compound	case	theory	d$_{min}$(C-Mo) [angstrom]	C solute Bader net charge [e]	V$_{Vor}$ of solute C [Å³]
asymmetric Σ51 (1 -4 0)/(-10 -2 7) grain boundary (48.9°) in bcc Mo with an interstitial C atom	ML-potential energy ranking 64 of 123 (1 = lowest energy), solute loading 0.81 atoms per nm²	r2SCAN meta-GGA	2.01	-1.47	10.0